{"formula": "vapor-phase ligand metathesis of Rh(CH2CHCH2)3 with AlH(CH3)2 giving RhH(CH2CHCH2)2 and Al(CH2CHCH2)(CH3)2", "xc": "PW6B95-D3(BJ)//ωB97X-D3(BJ)", "remark": "not checked against measurements", "enthalpy change at 298 K from the separated reactants to the singlet activated complex of step 1 of 2 [kJ/mol]": 0.5}
{"formula": "wurtzite AlN containing 16.7 at.% scandium relative to total cations", "case": "(0001)-oriented film at -3% epitaxial strain, biaxial, one Al40Sc8N48 special quasirandom structure, uniform switching through the hexagonal layered (h-BN-type) phase", "xc": "r2SCAN+rVV10", "volume per cation at the transition state [Å^3]": 19.05, "axial ratio c/a of the saddle-point configuration": 1.499, "calculated energy gap (at the transition state) [eV]": 2.6}
{"formula": "gaseous GaCl2(OMe)", "case": "name: dichloro(methoxo)gallium", "xc": "binary-encounter-Bethe (BEB) theory on Hartree-Fock orbitals with an ωB97M-V threshold", "remark": "not checked against measurements", "electron-impact TICS at 100 eV [Å²]": 12.3, "electron-impact TICS at 200 eV [Å²]": 10.1, "electron-impact TICS at 500 eV [Å²]": 6.15, "electron-impact TICS at 1000 eV [Å²]": 3.82}
{"formula": "gas-phase ion-pair formation e⁻ + MoCl3(NEt2) → MoCl2(NEt2)⁺ (rearranged) + Cl⁻ + e⁻", "xc": "PBE0-D3(BJ)//ωB97X-D3(BJ)", "remark": "not checked against measurements", "minimum energy thermochemically required for the reaction at 0 K [eV]": 7.39}
{"formula": "cubic AlSc", "sg": "Pm-3m, #221", "case": "randomly distributed Al vacancies, 6.1 defects per 100 lattice sites, i.e. 12% of the Al sublattice", "xc": "r2SCAN on PBEsol geometries", "approximate relative contribution of scandium to the PDOS at EF [%]": 96, "approximate relative contribution of aluminum to the PDOS at EF [%]": 4}
{"formula": "gaseous Ni(dmamp)2", "case": "dmamp: 1-dimethylamino-2-methyl-2-propoxo", "xc": "ωB97M-V//PBE0-D3(BJ)", "remark": "a ground state's spin is unsure", "singlet–triplet gap, E(triplet) − E(singlet) [kJ/mol]": 19.2}
{"formula": "interstitial Pb in amorphous Pd78Cu6Si16", "case": "relaxed from the largest voids, site-averaged", "xc": "PBEsol on r2SCAN geometries", "remark": "not checked against measurements; a learned potential made the glass", "solution energy with bulk lead as the reference state [eV]": -0.18, "E_sol at the saddle point of the easiest hop, referenced to bulk Pb [eV]": 1.08}
{"formula": "H3O⁺-assisted In–P bond oxidation by H2O2 in aqueous solution for the In(OH)2(H2O)-PH2 cluster model of InP", "case": "extra explicit H2O: 3, etchant: 1 M and preassociated, oxidation: multistep", "xc": "ωB97M-V/C-PCM//B3LYP-D4", "remark": "this method missed its lab check; probably too high, as this functional overestimates saddles with a long O-O bond; includes the metal's uptake of water; the metal may hold too few waters", "Gibbs energy of the first transition state relative to the separated reactants (P-O forms, O-O breaks and 2 H transfers, 25 °C) [kJ/mol]": 39.3}
{"formula": "In-Zn-O in the amorphous phase (In:Zn at. ratio 1:1)", "case": "O atom (neighbours Zn at 2.05 Å (which has 4 O), Zn at 2.07 Å (4 O), In at 2.26 Å (6 O), In at 2.37 Å (6 O); 3.35 Å from the defect) at an O vacancy holding one H (charge -1; as H on metal; the missing O was bonded to 4 In; nearest metals In at 1.9 Å, In at 2.1 Å, In at 2.3 Å, In at 2.6 Å and Zn at 3.1 Å)", "xc": "LAK on r2SCAN geometries", "remark": "such values missed their lab check; a learned potential made the glass; it may ionize in a larger cell; metals trap two of the electrons, and in HSE06 such forms are almost never as stable as charge +1", "¹⁷O quadrupole coupling constant (C_Q) [MHz]": 2.83, "asymmetry ηQ of the quadrupole coupling tensor": 0.64}
{"formula": "the reaction Rh(acac)(CO)2* → Rh(acac)(CO)* + CO* on Rh(111) precovered with 5.7 NH per nm²", "case": "1.57 nm² cell, acac: acetylacetonate", "xc": "harmonic transition-state theory on RPBE//rev-vdW-DF2", "remark": "may be too fast, as any rise to the separated fragments isn't counted", "log10 kf(200 °C) in s⁻¹": 9.8, "log10 kf(300 °C) in s⁻¹": 10.4, "log10 kf(400 °C) in s⁻¹": 10.8, "log10 of the reactive sticking probability at 300 °C, assuming no blocking by the layer": -7.2}
{"formula": "monoclinic AlAu", "sg": "P2_1/m, #11", "case": "at the r2SCAN equilibrium geometry, lattice constants ordered b < a < c", "xc": "HSE06 + Boltzmann transport with a constant mean free path", "remark": "not checked against measurements", "orbital magnetoresistance with the field perpendicular to the current (three-axis average, field × mean free path = 100 T nm) [%]": 2.0, "orbital magnetoresistance with the field perpendicular to the current (three-axis average, field × mean free path = 1000 T nm) [%]": 44, "orbital Δρ/ρ (B ∥ I, three-axis average, Bℓ = 100 T nm) [%]": 0.70, "orbital Δρ/ρ (B ∥ I, three-axis average, Bℓ = 1000 T nm) [%]": 15}
{"formula": "Si(110) covered with adsorbed H", "case": "band of the Ge-H stretch of GeH bonded to three Si (one mode per cell) at the reacting site before the step H* + H* → H2(g) (at two bonded surface atoms (Si-H and Ge-H)), 1.3 nm² surface cell", "xc": "r2SCAN+rVV10", "average length of the bonds undergoing the stretching vibration [Å]": 1.541, "Cartesian spring constant between the bonded atoms along the internuclear axis [eV/Å²]": 14.8}